compound & symmetry & system & functional & remark & result \\
\hline
Fe3Co3Pt2 & Fmmm, no. 69 & - & DFT (r2SCAN) & doubtful: it relaxed to a cell whose proportions differ from the given one's by over 8% & polycrystalline longitudinal sound velocity 4.919 km/s; transverse sound velocity v_t of the polycrystalline aggregate 2.450 km/s; θ_D from the mean sound velocity 350.7 K \\
Cd4Zn2Se5Te & P3m1, no. 156 & neutral Zn-on-Cd antisite (Zn_{Cd}) (site 3 of 4), 36 atoms per supercell & hybrid DFT (HSE06) & - & theoretical largest energy gap near the Fermi level 0.915 eV; theoretical HOMO-LUMO gap 0.915 eV \\
SrCa2N2 & P-3m1 & - & DFT-PBEsol & - & ΔE_f -0.8 eV/atom \\
Zn7Al & Fm-3m & - & DFT (r2SCAN) & - & average DOS within approximately ±0.4 eV of the Fermi level 0.294 states/eV per atom \\
Y3Au2Zn & - & (110)-oriented slab, thickness of about 13 Å, with substitution of the outermost Au by Ag & DFT-PBEsol & - & average DOS within approximately ±0.2 eV of the Fermi level 0.859 states/eV per atom \\
YbPd5 & P6/mmm & - & DFT-PBEsol & doubtful: two programs disagree under PBEsol & ΔE_f -0.4 eV/atom \\
(110)-oriented MnFe2Pt2Ni surface & P4/mmm, no. 123 & thickness t = 3.8 Å & DFT-PBEsol & not the ground state; doubtful & net magnetization 1.2 Bohr magnetons per atom \\
Nb4ReMo & P2/m, no. 10 & - & PET-OMat-S (machine-learned potential) & - & atomic volume 17 Å^3/atom \\
(100)-oriented β-TaNO surface & - & thickness t = 14.7 Å & DFT (r2SCAN) & - & ionization energy 7.1 eV \\
Ta6WC7 & C2/m, no. 12 & - & DFT-PBEsol & - & ΔE_f -0.6 eV/atom \\
zinc-blende ZnS & F-43m, no. 216 & Ni atom occupying a Zn lattice site (Ni_{Zn}), 1 of 16 replaced & hybrid DFT (HSE06) & doubtful: it includes the strain energy of another functional's geometry & substitutional energy 1.4 eV \\
InSbSe3 & - & two-dimensional crystal & DFT-PBEsol & doubtful & ionization energy 5.3 eV \\
TiAuZn2 & F-43m & (110) surface, 4.4 Å film & BEEF-vdW & - & work function φ 4.5 eV \\
In5Te6 & C2/m, no. 12 & neutral C at an interstitial site (C_{i}), supercell of 33 atoms, under indium-rich conditions & SevenNet-l3i5 (machine-learned potential) & - & formation enthalpy 3.0 eV \\
(100)-oriented Nb2WMo6 surface & C2/m, no. 12 & thickness t = 18.2 Å & DFT (r2SCAN) & - & average DOS within approximately ±0.2 eV of the Fermi level 0.672 states/eV per atom \\
(100)-oriented Mn2Fe5Co surface & I4mm, no. 107 & thickness t = 3.9 Å & hybrid DFT (HSE06) & - & average DOS within approximately ±0.2 eV of the Fermi level 0.268 states/eV per atom; spin polarization ratio near the Fermi energy -8.65 %; max. atomic spin moment m_s 4.082 μB \\
Ti3VTe6 & R-3, no. 148 & neutral Te-on-Ti antisite (Te_{Ti}) (7-fold site), 30 atoms per supercell & DFT-PBEsol & - & average DOS within approximately ±0.4 eV of the Fermi level 0.689 states/eV per atom; spin polarization ratio near the Fermi energy 12.09 %; net spin magnetic moment per cell 4.872 μB; max. atomic spin moment m_s 1.657 μB \\
MgCdHg4S6 & Cm & - & DFT (r2SCAN) & - & Cd–neighbour distance averaged over the 4 closest atoms 2.543 Å; Mg–neighbour distance averaged over the 4 closest atoms 2.452 Å \\
MnFe8 & I4/mmm & - & SOGGA & doubtful: it includes the strain energy of another functional's geometry & ΔE_f 0.0 eV/atom \\
VCl3 & P-31m & sheet, 1 layer & DFT (r2SCAN) & - & max. atomic spin moment m_s 1.817 μB \\
Cs2BaSn2S4 & C2/m & (010) surface, 4.1 Å film & DFT (r2SCAN) & - & theoretical VBM–CBM gap 1.6 eV \\
YInCu2Sn2S6 & C2, no. 5 & - & DFT-PBEsol & - & CBM effective mass 0.47 m₀ \\
(010)-oriented CaNbBi2O8 surface & Cmmm, no. 65 & thickness t = 10.7 Å & vdW-DF-cx & - & average DOS within approximately ±0.2 eV of the Fermi level 0.166 states/eV per atom \\
(0001)-oriented Sr4Pt2Au surface & R-3m, no. 166 & thickness t = 8.5 Å & DFT-PBEsol & - & work function φ 2.5 eV \\